DFT results

Within DFT-r2SCAN, Be₂Hg₆S₅Se₃ (space group P3m1) is found to have an energy of formation of -0.33 eV per atom.